Calculated properties

Crystal & System & Method & Remark & Initial-state zinc 1s core-electron binding energy minus its mean value in the film without defects [eV] & Initial-state Zn 1s core-level shift (CLS) from the same atom's binding energy in the pristine structure [eV] \\
\hline
amorphous In-Ga-Zn oxide (In:Ga:Zn = 1:1:2) & Zn atom (bonded to 4 O; 2.25 Å from the defect) at an O vacancy holding two H (charge +2; as one H on metal and a hydroxyl; the missing O was bonded to 2 In and 2 Zn; nearest metals Zn at 1.9 Å, In at 2.2 Å, In at 2.5 Å, Zn at 2.6 Å and Ga at 3.3 Å) & r2SCAN & not checked against measurements; a learned potential made the glass; without the cell's charged background, about 0.2 eV higher per unit of positive charge; with the core hole its sign may differ & 0.55 & 0.62 \\
amorphous multicomponent oxide with In, Ga and Zn cations in a mole ratio of 2:3:1 & Zn atom (with a share of the trapped electrons; neighbours O at 2.00, 2.01 and 2.13 Å; nearest metal Ga at 2.45 Å; 1.63 Å from the defect) at an O vacancy (charge 0; the missing O was bonded to 2 In, 1 Ga and 1 Zn; nearest metals Zn at 1.6 Å, Ga at 1.7 Å, In at 2.4 Å, In at 2.6 Å and In at 3.5 Å) & r2SCAN & not checked against measurements; a learned potential made the glass; with the core hole its sign may differ & 1.02 & 0.81 \\
amorphous multicomponent oxide with In, Ga and Zn cations in a mole ratio of 3:1:2 & Zn atom (bonded to 4 O; 3.21 Å from the defect) at interstitial H (charge +1; as a hydroxyl; nearest metals Ga at 2.3 Å, In at 2.7 Å, In at 2.7 Å, In at 2.9 Å and In at 2.9 Å) & r2SCAN & not checked against measurements; a learned potential made the glass; includes a lasting rearrangement of the glass; without the cell's charged background, about 0.2 eV higher per unit of positive charge; with the core hole its sign may differ & -0.16 & -0.20 \\
amorphous multicomponent oxide with In, Ga and Zn cations in a mole ratio of 5:1:3 & Zn atom (bonded to 4 O; 3.51 Å from the defect) at an O vacancy with one H 2.5 Å away (charge -1; as H on metal; the missing O was bonded to 2 In, 1 Ga and 1 Zn; the metals nearest to the vacant site are In at 1.8 Å, In at 1.9 Å, In at 2.7 Å, In at 3.3 Å and Ga at 3.6 Å) & r2SCAN & not checked against measurements; a learned potential made the glass; it may ionize in a larger cell; metals trap two of the electrons, and in HSE06 such forms are almost never as stable as charge +1; without the cell's charged background, about 0.2 eV higher per unit of positive charge; with the core hole its sign may differ & 0.14 & 0.05 \\
amorphous Ga-Zn oxide (Ga:Zn = 1:5) & Zn atom (bonded to 4 O; 2.45 Å from the defect) at interstitial H (charge -1; as H on metal; nearest metals Zn at 1.6 Å, Zn at 1.7 Å, Zn at 2.4 Å, Zn at 2.4 Å and Zn at 3.0 Å) & r2SCAN & not checked against measurements; a learned potential made the glass; usually not the lowest form at this charge; without the cell's charged background, about 0.2 eV higher per unit of positive charge; with the core hole its sign may differ & -0.32 & 0.23 \\
amorphous multicomponent oxide with In, Ga and Zn cations in a mole ratio of 1:3:6 & Zn atom (with a share of the trapped electrons; neighbours O at 1.99, 2.05 and 2.11 Å; nearest metal Ga at 2.41 Å; 4.47 Å from the defect) at an O vacancy holding one H (charge -1; as H on metal; the missing O was bonded to 1 Ga and 3 Zn; nearest metals Ga at 1.8 Å, Zn at 2.0 Å, Zn at 2.0 Å, Zn at 2.6 Å and In at 3.3 Å) & r2SCAN & not checked against measurements; a learned potential made the glass; it may ionize in a larger cell; metals trap two of the electrons, and in HSE06 such forms are almost never as stable as charge +1; without the cell's charged background, about 0.2 eV higher per unit of positive charge; with the core hole its sign may differ & 0.39 & 0.49 \\
amorphous multicomponent oxide with In, Ga and Zn cations in a mole ratio of 3:1:1 & Zn atom (with a share of the trapped electrons; neighbours O at 1.89, 1.98 and 2.27 Å; nearest metal Ga at 2.33 Å; 1.76 Å from the defect) at an O vacancy with one H 3.9 Å away (charge -1; as H on metal; the missing O was bonded to 2 In and 1 Zn; the metals nearest to the vacant site are Ga at 1.1 Å, Zn at 1.8 Å, Zn at 2.0 Å, In at 3.3 Å and Zn at 3.4 Å) & r2SCAN & not checked against measurements; a learned potential made the glass; it may ionize in a larger cell; metals trap two of the electrons, and in HSE06 such forms are almost never as stable as charge +1; without the cell's charged background, about 0.2 eV higher per unit of positive charge; with the core hole its sign may differ & 0.74 & 0.70 \\
amorphous Ga-Zn-O with Ga:Zn = 1:1 & Zn atom (with a share of the trapped electrons; neighbours O at 1.85 and 2.36 Å; nearest metal Ga at 2.39 Å; 1.89 Å from the defect) at an O vacancy (charge 0; the missing O was bonded to 2 Ga and 1 Zn; nearest metals Ga at 1.7 Å, Zn at 1.9 Å, Ga at 2.9 Å, Ga at 3.0 Å and Ga at 3.6 Å) & r2SCAN & not checked against measurements; a learned potential made the glass; includes a lasting rearrangement of the glass; with the core hole its sign may differ & 1.33 & 0.57 \\
amorphous In-Zn oxide (In:Zn = 1:2) & Zn atom (bonded to 4 O; 3.04 Å from the defect) at an O vacancy holding two H (charge 0; as two H on metals; the missing O was bonded to 1 In and 3 Zn; nearest metals Zn at 1.8 Å, In at 1.8 Å, Zn at 2.2 Å, Zn at 2.7 Å and In at 3.2 Å) & r2SCAN & not checked against measurements; a learned potential made the glass; with the core hole its sign may differ & 0.09 & -0.15 \\
amorphous multicomponent oxide with In, Ga and Zn cations in a mole ratio of 1:2:1 & Zn atom (bonded to 4 O; 3.95 Å from the defect) at interstitial H (charge -1; as H on metal; nearest metals In at 1.7 Å, Ga at 1.8 Å, Ga at 2.5 Å, Zn at 3.1 Å and Ga at 3.4 Å) & r2SCAN & not checked against measurements; a learned potential made the glass; usually not the lowest form at this charge; includes a lasting rearrangement of the glass; without the cell's charged background, about 0.2 eV higher per unit of positive charge; with the core hole its sign may differ & -0.30 & -0.39 \\
amorphous In-Zn oxide (In:Zn = 1:3) & Zn atom (bonded to 4 O; 3.49 Å from the defect) at an O vacancy with one H 3.5 Å away (charge -1; as H on metal; the missing O was bonded to 1 In and 3 Zn; the metals nearest to the vacant site are Zn at 1.5 Å, Zn at 2.0 Å, Zn at 2.1 Å, In at 2.1 Å and In at 3.5 Å) & r2SCAN & not checked against measurements; a learned potential made the glass; it may ionize in a larger cell; metals trap two of the electrons, and in HSE06 such forms are almost never as stable as charge +1; without the cell's charged background, about 0.2 eV higher per unit of positive charge; with the core hole its sign may differ & -0.23 & -0.02 \\
amorphous multicomponent oxide with In, Ga and Zn cations in a mole ratio of 1:3:2 & Zn atom (bonded to 4 O; 3.74 Å from the defect) at an O vacancy holding one H (charge -1; as H on metal; the missing O was bonded to 2 Ga and 1 Zn; nearest metals Ga at 1.5 Å, Ga at 1.7 Å, Zn at 2.3 Å, Ga at 3.2 Å and Ga at 3.3 Å) & r2SCAN & not checked against measurements; a learned potential made the glass; metals trap two of the electrons, and in HSE06 such forms are almost never as stable as charge +1; without the cell's charged background, about 0.2 eV higher per unit of positive charge; with the core hole its sign may differ & 0.44 & 0.10 \\